Calculated properties

crystal, space group, functional, remark, formation energy [eV per atom]
HfN2Nb, Imma, DFT-r2SCAN, -, -1.60
antiperovskite silver sulfide iodide, Pm-3m, DFT-PBEsol, doubtful: it includes the strain energy of another functional's geometry, -0.04